Simulation summary

| compound | space group | system | theory | remark | result |
|---|---|---|---|---|---|
| atomic neon (one atom) on free-standing pristine ML 1H-MoTe2 | - | - | transition-state theory on rev-vdW-DF2 on r2SCAN+rVV10 geometries | not checked against measurements; rough, by a factor of ten or more; no tunnelling | log10 of the permeation rate per pore in s⁻¹ from the gas at 1 bar and 25 °C -86.0; log10 of the permeation rate per pore in s⁻¹ from the gas at 1 bar and 400 °C -34.7 |
| indium gallium zinc oxide | P2/m, #10 | Co atom occupying a Ga lattice site (Co_Ga), Ga and Zn ordered in rows, charge -1, spin 3/2, about Cs symmetry, nucleus: Zn with 4 O at 1.94 to 2.01 Å, 3.31 Å from the atom with the most spin, mean of 2 alike | PBEsol on HSE06 geometries | - | atomic spin population (Voronoi partitioning) 0.006 electrons |
| N at a subsurface interstitial site of Al-terminated NiAl(100) | - | N: 1.5 at./nm², strongest-binding site 2.15–4.3 Å deep | BEEF-vdW on rescaled rev-vdW-DF2 geometries | the same calculation in rev-vdW-DF2 missed its lab check on pure metals; the clean slab may be magnetic | reaction energy ΔE for NH3(g) → absorbed N + 3/2 H2(g) (ΔE < 0 exothermic) 2.40 eV |
| polar Pca2₁ phase of Hf0.5Zr0.5O2 with 6.25 cat.% Sc and 3.12 cat.% W | - | zero external stress, single Zr15Hf14Sc2WO64 SQS cell, concerted ferroelectric switching via tetragonal geometry | HSE06 on r2SCAN+rVV10 geometries | not checked against measurements | transition-state energy for polarization switching, relative to the initial polar state 58.0 meV per formula unit |
| aluminium nitride | - | Fe atom occupying an Al lattice site (Fe_Al), charge +1, spin 2, about C3v symmetry, nucleus: Al with 4 N at 1.87 to 1.95 Å, 3.12 Å from the atom with the most spin, mean of 3 alike | HSE06 | the isotropic part lacks core polarization | ²⁷Al Fermi contact coupling A_iso 4.99 MHz; ²⁷Al dipolar hyperfine coupling b (A_∥ = a_iso + 2b) 0.73 MHz |
| reaction Zr(N(CH3)2)* + H* → Zr* + HN(CH3)2* on Al-terminated D023-ZrAl3(110) | - | - | harmonic transition-state theory on optB88-vdW//rev-vdW-DF2 | the same calculation in rev-vdW-DF2 missed its lab check on barriers | log10 of the forward rate constant in s⁻¹ at 200 °C, per site at unit coverages -11.3; log10 of the forward rate constant in s⁻¹ at 300 °C, per site at unit coverages -7.2; log10 of the forward rate constant in s⁻¹ at 400 °C, per site at unit coverages -4.3; log10 of the reverse rate constant in s⁻¹ at 300 °C, per site at unit coverages 1.0 |
| Hf0.5Zr0.5O2/SiO2 on Si(001) | - | O atom (bonded to 1 Si at 1.65 Å, 1 Hf at 2.12 Å and 1 Zr at 2.43 Å; 4.7 Å from the defect's centre; 0.8 Å into the amorphous SiO2 from the SiO2/Hf0.5Zr0.5O2 interface nearest the channel's lower face) at interstitial H (charge +1; 1.2 Å into the amorphous SiO2 from the SiO2/Hf0.5Zr0.5O2 interface nearest the channel's lower face) in a stack | PBEsol ΔSCF on HSE06 geometries | atoms' shifts narrowly missed their lab check; one small model of the interface; a final state kept from drawing electrons into an empty level | XPS binding-energy shift of O 1s from the same atom's defect-free value 0.19 eV; contribution of initial-state effects to the oxygen 1s XPS shift compared with the same atom without the defect 0.17 eV; final-state contribution to the O 1s core-level shift relative to the same atom without the defect 0.02 eV |
| HF2⁻ attack, with NH4⁺, on the Si-Si bond of SiH-Si in water, at a corner site of a ten-atom Si cluster capped with H that models a Si(111) surface | - | associative route in 1 M pre-associated etchant with 3 extra explicit solvent waters | r2SCAN-D4/SMD//B3LYP-D4 | this method missed its lab check; rough, as its top isn't a saddle | Gibbs free energy of activation ΔG‡ at 25 °C for the greatest climb from the reactants or any previously reached minimum 122.1 kJ/mol; lg(k/s⁻¹) per bond from Eyring theory at 25 °C and c(preassociated etchant) = 1 mol/L -8.6 |
| In-vacancy defect close to the Al2O3-on-In0.5Ga0.5As(001) interface (In0.5Ga0.5As termination: As) | - | 5.4 Å into the In0.5Ga0.5As from interface 2, lower As-terminated (001) In0.5Ga0.5As surface against Al2O3, 4 As nearest neighbours | r2SCAN | one site in one model; the same calculation in HSE06 missed its lab check | effective Hubbard correlation energy U of the defect at charge -1 0.84 eV; effective Hubbard correlation energy U of the defect at charge -2 -0.24 eV |
| Si0.5Ge0.5(100) with Si–OH and Ge–H on every dimer, alternating between the two sides of the row | - | etch step (*Ge)2(*GeH)Si(OH) + HF(g) + H2O(g) → (*Ge)(*GeH)SiF(OH) + *GeH + H2O(g) (HF breaking the Si-Ge back bond, with H2O as the proton's relay), site: Si, initial bonds: O 1.66 Å, Ge 2.39 Å, Ge 2.39 Å, Ge 2.46 Å, bond broken: 2.39 Å, cell area: 1.22 nm² | r2SCAN+rVV10 | one random arrangement of the alloy | barrier ZPE correction (referenced to the adsorbed initial state) -0.14 eV; ZPE correction to the transition-state energy relative to the separated reactants 0.06 eV; zero-point contribution to the pre-reaction co-adsorption energy of the two molecules 0.20 eV; zero-point energy correction to the reaction energy from separated reactants to separated products 0.05 eV |
| freestanding ZrO2 membrane with (011) faces and 12 cation layers, derived from the polar oIII polymorph (Pca2_1) | - | polar c axis, 1 O²⁻ moved from the negative face to the positive face per 1×2 surface supercell of 76 Å² | LDA on r2SCAN+rVV10 geometries | not checked against measurements; the bare film is only metastable | per-pair energy of adding charges to the surfaces of the bare film (negative means energetically favourable) -3.283 eV |
| amorphous GaZnO_x (Ga/Zn = 1/1) | - | Ga atom (bonded to 4 O at 1.83 to 1.89 Å), quenched, defect-free, sample ID 6 | HSE06 on r2SCAN geometries | such values missed their lab check; a learned potential made the glass | ⁷¹Ga quadrupole coupling constant (C_Q) 19.3 MHz |
| carbon on the silicon site near the interface of nitrided SiO2 on 4H-SiC(11-20) | - | 0.9 Å into the 4H-SiC from interface 1, at a site bonded to 1 C + 2 N + 1 O | HSE06 | one site in one model; this method missed its lab check | effective Hubbard correlation energy U of the defect at charge +1 0.44 eV; effective Hubbard correlation energy U of the defect at charge 0 3.40 eV; effective Hubbard correlation energy U of the defect at charge -1 0.42 eV |
| H transport along the Σ9 (114) symmetric [1-10]-tilt grain boundary in face-centered cubic Ir | - | - | RPBE | the same calculation in r2SCAN missed its lab check | diffusion barrier of interstitial H along [1-10] 0.11 eV; diffusion barrier of interstitial H along [22-1] 0.96 eV |
| solid C15H39N4SbSi3 (SMILES C[Si](C)(C)[N]1CCN2CC[N]([Si](C)(C)C)[Sb]1[N]([Si](C)(C)C)CC2) | - | molecular solid, R-3, 2 f.u. per primitive cell | rev-vdW-DF2 | - | mean r(Sb–N) 2.083 angstrom; mean r(Si–N) 1.741 angstrom; mean r(Si–C) 1.885 angstrom; intermolecular d_min(H···H) 2.23 angstrom; smallest intermolecular C–H separation 2.92 angstrom; intermolecular d_min(C···C) 3.78 angstrom |
| SiH3SiH2_ad on the Si termination of tetragonal WSi2(112) already bearing Cl adatoms at an areal density of 8.0 nm⁻² | - | 1.24 nm² surface supercell | rev-vdW-DF2 | the surface itself rearranges; the layer rearranges into a higher form than its reference, and a lower one may exist; the layer has a lower arrangement that the search missed; may include a further rebuilding of the surface | shortest Si-Si bond length at the adsorbate/surface interface 2.37 angstrom; longest intra-adsorbate Si-H bond length 1.50 angstrom; silicon–silicon bond length in the adsorbate 2.36 angstrom |